DFT results

We ran HSE06@PBE on GaInS<sub>2</sub> (space group P-6m2, hexagonal) and found that its computed VBM–CBM gap is 1.7 eV.
When Zr<sub>2</sub>SrBaO<sub>6</sub> (space group Cmcm, orthorhombic) (+0.8% biaxial strain in the (001) plane) is calculated with HSE06@PBE, the computed VBM–CBM gap is 5.3 eV.
When Mn<sub>2</sub>P<sub>2</sub>S<sub>3</sub>Se<sub>3</sub> (space group R3, rhombohedral) is calculated with DFT-PBE, the computed VBM–CBM gap is 0.9 eV.
When SnTiCa<sub>2</sub>O<sub>6</sub> (space group Fm-3m, cubic) is calculated with GW (G0W0 from PBE), the computed VBM–CBM gap is 5.2 eV.